Calculated properties

SCAN gives hexagonal AgNPb [P63mc] (remark: doubtful) a density of states N(E) averaged over approximately E_F ± 0.2 eV of 0.073 states/eV per atom.
GGA-PBE predicts that tetragonal CuIn2PS2 [I-4m2] (at a pressure of 3 GPa) (remark: doubtful: the gap is so narrow that the bands may be crossed or inverted) has a calculated direct band gap of 0.074 eV.
GGA-PBEsol predicts that a nanosheet of SSeTi (fixed SnSSe cell) (remark: doubtful) has an electron affinity (EA) of 5.4 eV.
PBE+D3(BJ) gives monoclinic CdNTe3 [C2/m] a cell volume per atom of 24 Å³ per atom.